compound; symmetry; case; functional; remark; result
C; Fd-3m; interstitial B, charge -1, no free-carrier scattering, 1e20 defects/cm³; HSE06 (partly with r2SCAN force constants) + T-matrix and Boltzmann transport; "the same calculation in r2SCAN missed its lab check on dopants that give free carriers; from a small supercell, whose images affect the defect strongly"; "avg. phonon-defect scattering rate (ΔIFC only, f = 4 THz) 0.29 ns⁻¹; avg. phonon-defect scattering rate (ΔIFC only, f = 6 THz) 1.7 ns⁻¹; avg. phonon-defect scattering rate (ΔIFC only, f = 8 THz) 7.6 ns⁻¹; avg. phonon-defect scattering rate (ΔIFC only, f = 12 THz) 160 ns⁻¹; avg. phonon-defect scattering rate (ΔIFC only, f = 16 THz) 130 ns⁻¹; avg. phonon-defect scattering rate (ΔIFC only, f = 24 THz) 130 ns⁻¹"
zinc-blende indium arsenide; F-43m, No. 216; Sb_As center, neutral, 1e20 defects/cm³; r2SCAN + T-matrix and Boltzmann transport; "this method missed its lab check; the host's gap nearly or wholly closes in this functional"; "avg. phonon-defect scattering rate (ΔIFC only, f = 0.5 THz) 0.0049 ns⁻¹; avg. phonon-defect scattering rate (ΔIFC only, f = 1 THz) 0.24 ns⁻¹; avg. phonon-defect scattering rate (ΔIFC only, f = 1.5 THz) 11 ns⁻¹; avg. phonon-defect scattering rate (ΔIFC only, f = 2 THz) 6.7 ns⁻¹"
cubic boron nitride (BN); F-43m, No. 216; H_N center, charge -2, H relaxed off the site, like an interstitial beside a vacancy, no free-carrier scattering, 1e20 defects/cm³; HSE06 (partly with r2SCAN force constants) + T-matrix and Boltzmann transport; "the same calculation in r2SCAN missed its lab check on dopants that give free carriers; the defect's scattering is probably a little low; from a small supercell, whose images affect the defect strongly"; "avg. phonon-defect scattering rate (ΔIFC only, f = 3 THz) 0.53 ns⁻¹; avg. phonon-defect scattering rate (ΔIFC only, f = 4 THz) 2.1 ns⁻¹; avg. phonon-defect scattering rate (ΔIFC only, f = 6 THz) 180 ns⁻¹; avg. phonon-defect scattering rate (ΔIFC only, f = 8 THz) 45 ns⁻¹; avg. phonon-defect scattering rate (ΔIFC only, f = 12 THz) 160 ns⁻¹; avg. phonon-defect scattering rate (ΔIFC only, f = 16 THz) 150 ns⁻¹"
4H-silicon carbide; -; Fe_i center, 4H polytype, charge +2, no free-carrier scattering, 1e20 defects/cm³; PBEsol (partly with r2SCAN force constants) + T-matrix and Boltzmann transport; "the same calculation in r2SCAN missed its lab check on dopants that give free carriers; the defect's scattering is probably a little low"; "avg. phonon-defect scattering rate (ΔIFC only, f = 2 THz) 0.043 ns⁻¹; avg. phonon-defect scattering rate (ΔIFC only, f = 3 THz) 0.22 ns⁻¹; avg. phonon-defect scattering rate (ΔIFC only, f = 4 THz) 0.69 ns⁻¹; avg. phonon-defect scattering rate (ΔIFC only, f = 6 THz) 5.0 ns⁻¹; avg. phonon-defect scattering rate (ΔIFC only, f = 8 THz) 67 ns⁻¹; avg. phonon-defect scattering rate (ΔIFC only, f = 12 THz) 94 ns⁻¹"
zinc-blende AlAs; F-43m; Cl on As's site, charge +2, no free-carrier scattering, 1e20 defects/cm³; PBEsol (partly with r2SCAN force constants) + T-matrix and Boltzmann transport; "the same calculation in r2SCAN missed its lab check on dopants that give free carriers; the defect's scattering is probably a little low; rough, as an atom is too loosely held to be harmonic"; "avg. phonon-defect scattering rate (ΔIFC only, f = 0.5 THz) 300 ns⁻¹; avg. phonon-defect scattering rate (ΔIFC only, f = 1 THz) 220 ns⁻¹; avg. phonon-defect scattering rate (ΔIFC only, f = 1.5 THz) 11 ns⁻¹; avg. phonon-defect scattering rate (ΔIFC only, f = 2 THz) 39 ns⁻¹; avg. phonon-defect scattering rate (ΔIFC only, f = 3 THz) 42 ns⁻¹; avg. phonon-defect scattering rate (ΔIFC only, f = 4 THz) 33 ns⁻¹"
zincite (zinc oxide); -; Ti_Zn center, charge +2, no free-carrier scattering, 1e20 defects/cm³; PBEsol (partly with r2SCAN force constants) + T-matrix and Boltzmann transport; "the same calculation in r2SCAN missed its lab check on dopants that give free carriers; the defect's scattering is probably a little low"; "avg. phonon-defect scattering rate (ΔIFC only, f = 1.5 THz) 1.4 ns⁻¹; avg. phonon-defect scattering rate (ΔIFC only, f = 2 THz) 4.9 ns⁻¹; avg. phonon-defect scattering rate (ΔIFC only, f = 3 THz) 40 ns⁻¹; avg. phonon-defect scattering rate (ΔIFC only, f = 4 THz) 47 ns⁻¹"
wurtzite gallium nitride; -; Zn_i center, charge +2, no free-carrier scattering, 1e20 defects/cm³; HSE06 (partly with r2SCAN force constants) + T-matrix and Boltzmann transport; "the same calculation in r2SCAN missed its lab check on dopants that give free carriers; the defect's scattering is probably a little low"; "avg. phonon-defect scattering rate (ΔIFC only, f = 1 THz) 0.069 ns⁻¹; avg. phonon-defect scattering rate (ΔIFC only, f = 1.5 THz) 0.41 ns⁻¹; avg. phonon-defect scattering rate (ΔIFC only, f = 2 THz) 1.6 ns⁻¹; avg. phonon-defect scattering rate (ΔIFC only, f = 3 THz) 17 ns⁻¹; avg. phonon-defect scattering rate (ΔIFC only, f = 4 THz) 120 ns⁻¹; avg. phonon-defect scattering rate (ΔIFC only, f = 6 THz) 120 ns⁻¹"
wurtzite AlN; P63mc; Ge on Al's site, charge -1, no free-carrier scattering, 1e20 defects/cm³; PBEsol (partly with r2SCAN force constants) + T-matrix and Boltzmann transport; "the same calculation in r2SCAN missed its lab check on dopants that give free carriers; the defect's scattering is probably a little low"; "avg. phonon-defect scattering rate (ΔIFC only, f = 2 THz) 9.6 ns⁻¹; avg. phonon-defect scattering rate (ΔIFC only, f = 3 THz) 270 ns⁻¹; avg. phonon-defect scattering rate (ΔIFC only, f = 4 THz) 200 ns⁻¹; avg. phonon-defect scattering rate (ΔIFC only, f = 6 THz) 82 ns⁻¹; avg. phonon-defect scattering rate (ΔIFC only, f = 8 THz) 110 ns⁻¹; avg. phonon-defect scattering rate (ΔIFC only, f = 12 THz) 110 ns⁻¹"
beta-silicon nitride; -; Pt_Si center, charge -4, Pt relaxed off the site, no free-carrier scattering, 1e20 defects/cm³; PBEsol (partly with r2SCAN force constants) + T-matrix and Boltzmann transport; "the same calculation in r2SCAN missed its lab check on dopants that give free carriers; the defect's scattering is probably a little low; this method makes the pure crystal's conductivity far too high"; "avg. phonon-defect scattering rate (ΔIFC only, f = 2 THz) 1.6 ns⁻¹; avg. phonon-defect scattering rate (ΔIFC only, f = 3 THz) 12 ns⁻¹; avg. phonon-defect scattering rate (ΔIFC only, f = 4 THz) 32 ns⁻¹; avg. phonon-defect scattering rate (ΔIFC only, f = 6 THz) 240 ns⁻¹; avg. phonon-defect scattering rate (ΔIFC only, f = 8 THz) 240 ns⁻¹; avg. phonon-defect scattering rate (ΔIFC only, f = 12 THz) 240 ns⁻¹"
monoclinic hafnium oxide; P2_1/c, No. 14; P_Hf center, charge -1, P relaxed off the site, no free-carrier scattering, 1e20 defects/cm³; PBEsol (partly with r2SCAN force constants) + T-matrix and Boltzmann transport; "the same calculation in r2SCAN missed its lab check on dopants that give free carriers; the defect's scattering is probably a little low; the host's anharmonic force constants fit less well than usual"; "avg. phonon-defect scattering rate (ΔIFC only, f = 1.5 THz) 3.2 ns⁻¹; avg. phonon-defect scattering rate (ΔIFC only, f = 2 THz) 15 ns⁻¹; avg. phonon-defect scattering rate (ΔIFC only, f = 3 THz) 64 ns⁻¹; avg. phonon-defect scattering rate (ΔIFC only, f = 4 THz) 66 ns⁻¹; avg. phonon-defect scattering rate (ΔIFC only, f = 6 THz) 76 ns⁻¹; avg. phonon-defect scattering rate (ΔIFC only, f = 8 THz) 98 ns⁻¹"
bixbyite In2O3; Ia-3; Mo on In's site, C2-symmetric In site, charge +3, no free-carrier scattering, 1e20 defects/cm³; HSE06 (partly with r2SCAN force constants) + T-matrix and Boltzmann transport; "the same calculation in r2SCAN missed its lab check on dopants that give free carriers; the defect's scattering is probably a little low"; "avg. phonon-defect scattering rate (ΔIFC only, f = 0.5 THz) 0.092 ns⁻¹; avg. phonon-defect scattering rate (ΔIFC only, f = 1 THz) 1.4 ns⁻¹; avg. phonon-defect scattering rate (ΔIFC only, f = 1.5 THz) 6.8 ns⁻¹; avg. phonon-defect scattering rate (ΔIFC only, f = 2 THz) 25 ns⁻¹; avg. phonon-defect scattering rate (ΔIFC only, f = 3 THz) 130 ns⁻¹; avg. phonon-defect scattering rate (ΔIFC only, f = 4 THz) 130 ns⁻¹"
rhombohedral indium gallium zinc oxide (ZnInGaO4); R3m, No. 160; Sn_Ga center, ordered model, charge +1, no free-carrier scattering, 1e20 defects/cm³; r2SCAN + T-matrix and Boltzmann transport; "this method missed its lab check on dopants that give free carriers; the defect's scattering is probably a little low; the real, disordered material conducts heat much less well"; "avg. phonon-defect scattering rate (ΔIFC only, f = 0.5 THz) 0.0026 ns⁻¹; avg. phonon-defect scattering rate (ΔIFC only, f = 1 THz) 0.042 ns⁻¹; avg. phonon-defect scattering rate (ΔIFC only, f = 1.5 THz) 0.23 ns⁻¹; avg. phonon-defect scattering rate (ΔIFC only, f = 2 THz) 0.83 ns⁻¹; avg. phonon-defect scattering rate (ΔIFC only, f = 3 THz) 20 ns⁻¹; avg. phonon-defect scattering rate (ΔIFC only, f = 4 THz) 10 ns⁻¹"
cubic magnesium oxide (MgO); Fm-3m, No. 225; As_O center, charge -1, no free-carrier scattering, 1e20 defects/cm³; r2SCAN + T-matrix and Boltzmann transport; "this method missed its lab check on dopants that give free carriers; the defect's scattering is probably a little low"; "avg. phonon-defect scattering rate (ΔIFC only, f = 2 THz) 0.37 ns⁻¹; avg. phonon-defect scattering rate (ΔIFC only, f = 3 THz) 2.8 ns⁻¹; avg. phonon-defect scattering rate (ΔIFC only, f = 4 THz) 17 ns⁻¹; avg. phonon-defect scattering rate (ΔIFC only, f = 6 THz) 430 ns⁻¹; avg. phonon-defect scattering rate (ΔIFC only, f = 8 THz) 190 ns⁻¹; avg. phonon-defect scattering rate (ΔIFC only, f = 12 THz) 280 ns⁻¹"
wurtzite BeO; P63mc; In on Be's site, charge +1, no free-carrier scattering, 1e20 defects/cm³; PBEsol (partly with r2SCAN force constants) + T-matrix and Boltzmann transport; "the same calculation in r2SCAN missed its lab check on dopants that give free carriers; the defect's scattering is probably a little low; from a small supercell, whose images affect the defect strongly"; "avg. phonon-defect scattering rate (ΔIFC only, f = 3 THz) 1.3 ns⁻¹; avg. phonon-defect scattering rate (ΔIFC only, f = 4 THz) 5.5 ns⁻¹; avg. phonon-defect scattering rate (ΔIFC only, f = 6 THz) 73 ns⁻¹; avg. phonon-defect scattering rate (ΔIFC only, f = 8 THz) 190 ns⁻¹; avg. phonon-defect scattering rate (ΔIFC only, f = 12 THz) 88 ns⁻¹; avg. phonon-defect scattering rate (ΔIFC only, f = 16 THz) 73 ns⁻¹"
zinc-blende GaP; F-43m; Na on Ga's site, charge -2, no free-carrier scattering, 1e20 defects/cm³; PBEsol (partly with r2SCAN force constants) + T-matrix and Boltzmann transport; "the same calculation in r2SCAN missed its lab check on dopants that give free carriers; the defect's scattering is probably a little low"; "avg. phonon-defect scattering rate (ΔIFC only, f = 0.5 THz) 0.089 ns⁻¹; avg. phonon-defect scattering rate (ΔIFC only, f = 1 THz) 3.1 ns⁻¹; avg. phonon-defect scattering rate (ΔIFC only, f = 1.5 THz) 230 ns⁻¹; avg. phonon-defect scattering rate (ΔIFC only, f = 2 THz) 50 ns⁻¹; avg. phonon-defect scattering rate (ΔIFC only, f = 3 THz) 71 ns⁻¹"
cubic indium phosphide; F-43m, No. 216; Ti_In center, charge +1, no free-carrier scattering, 1e20 defects/cm³; r2SCAN + T-matrix and Boltzmann transport; "this method missed its lab check on dopants that give free carriers; the defect's scattering is probably a little low"; "avg. phonon-defect scattering rate (ΔIFC only, f = 0.5 THz) 0.039 ns⁻¹; avg. phonon-defect scattering rate (ΔIFC only, f = 1 THz) 1.0 ns⁻¹; avg. phonon-defect scattering rate (ΔIFC only, f = 1.5 THz) 9.1 ns⁻¹; avg. phonon-defect scattering rate (ΔIFC only, f = 2 THz) 30 ns⁻¹; avg. phonon-defect scattering rate (ΔIFC only, f = 3 THz) 28 ns⁻¹"